Computed values

Within AM05, Mn2 Se4 Sn1 in P2/m (remark: doubtful: it includes the strain energy of another functional's geometry) is found to have a formation energy of -0.31 eV per atom.

Within SCAN, ordered WSi₀.₅Ge₁.₅ in Amm2 is found to have a theoretical electronic band gap of 0.00 eV.